DFT results

PBE+D3(BJ) run on BiSbCl8 [Immm] (remark: doubtful: the cell and its end members may not have kept one structure) finished: SbCl4–BiCl4 mixing energy (Cmmm endmembers as reference) = -15.19 meV/atom